DFT results

According to r²SCAN+rVV10, the Sc4ZrRu5(101) surface [P4/mmm] (film 12.5 angstroms in thickness) has a vacuum work function of 3.59 eV.